- low-density a-InGaZnO4 (ρ = 5.24 g/cm³), In atom (bonded to 5 O; to 6 O without the defect; 2.36 Å from the defect) at an O vacancy (charge 0; the missing O was bonded to 2 In and 1 Ga; nearest metals In at 2.4 Å, In at 2.5 Å, Ga at 3.1 Å, Ga at 3.4 Å and In at 3.5 Å): r²SCAN (remark: such values missed their lab check, which had only other elements; a learned potential made the glass) ¹¹⁵In nuclear quadrupole coupling constant (C_Q) 121 MHz, EFG asymmetry parameter η 0.87